First-principles data

SrCuSb [P63/mmc], Cu on Sr's site, in the growth that favours it most / r2SCAN+rVV10 with HSE06 band edges / formation energy with Fermi level at valence band top (charge 0): 1.25 eV / formation energy with Fermi level at valence band top (charge -1): 1.26 eV
lithium sodium carbonate (NaLiCO3) [P1], (001) slab, terminated by Li over Li and O, from the bulk band edges / hybrid DFT (HSE06) / ionization energy: 6.4 eV
IOF3 [P212121], (001) surface, ending in F over F and I, from the bulk band edges / r2SCAN+rVV10 / ionization energy: 9.0 eV
Y2MoO5 [Pnma], V_Y×, in the yttrium-rich limit / r2SCAN+U / formation energy: 7.7 eV
diamond cubic silicon, Sn_Si–N_i center / hybrid DFT (HSE06) (remark: shallow levels aren't counted) / highest stable charge: 1 e / lowest stable charge: -1 e
topaz-type Al2GeO4F2, V_O, 4c (0.03, 0.25, 0.28) / DD-RSH-CAM (remark: further charges may be stable) / transition level above valence band (+2/+1): 4.25 eV / transition level below conduction band (+2/+1): 4.87 eV / transition level above valence band (+1/0): 4.38 eV / transition level below conduction band (+1/0): 4.75 eV
Sn2Te5 [C2/m], (100) slab, terminated by SnTe over Te / r2SCAN+rVV10 / outer atoms move out from slab middle (Te): -0.13 Å / outer atoms move out from slab middle (Sn): 0.05 Å
ZrSiSe0.5S0.5 [P4/nmm], randomly mixed alloy / DFT (r2SCAN) / formation energy: -1.3 eV/atom
2H-molybdenum disulphide [P6_3/mmc], N_S–Se_S center / DFT (r2SCAN) / binding energy (positive if they attract) (N_S(0) + Se_S(0) → N_S–Se_S(0)): 0.03 eV
Ti4O [Pmmm], (011) slab, terminated by 2 Ti over Ti2O / DFT (r2SCAN) / work function: 4.0 eV
BiHgO2Br [P2_1/m] / r2SCAN+rVV10 / layer electron affinity: 3.80 eV / layer thickness between outermost nuclei: 6.59 Å / layer spacing in the crystal: 6.35 Å / shortest contact between layers: 3.39 Å
Ag6CrSiO8 [I4_1/amd], (001) slab, terminated by 4 Ag over 4 O / DFT (r2SCAN) / work function: 4.3 eV
ordered Hg0.5Zn0.5S [Pmn2_1], S_Hg, under the most favorable growth conditions for the defect / r2SCAN with HSE06 band edges (remark: further charges may be stable) / formation energy with Fermi level in mid gap: 1.49 eV
NiTiTe2 [Pmna] / r2SCAN+rVV10 / nearest neighbours (Ni–Ni): 2.47 Å / nearest neighbours (Ni–Te): 2.52 Å / nearest neighbours (Ni–Ti): 2.55 Å
Mg0.375Zn0.625GeP2 [I-42d], randomly mixed alloy / hybrid DFT (HSE06) / calculated band gap with spin-orbit coupling: 2.00 eV / calculated least direct gap: 2.08 eV / calculated gap bowing: -0.03 eV
ordered Ga0.25Al1.75O3 [R-3], Mg_Ga / DD-RSH-CAM (remark: further charges may be stable) / zero phonon line (electron capture at charge 0): 7.25 eV / relaxation energy (electron capture at charge 0): 1.73 eV / mean phonon energy (electron capture at charge 0): 74 meV / lower bound on the Huang Rhys factor (electron capture at charge 0): 23.4 / classical barrier to nonradiative capture (electron capture at charge 0): 4.39 eV / emission peak if radiative (electron capture at charge 0): 5.52 eV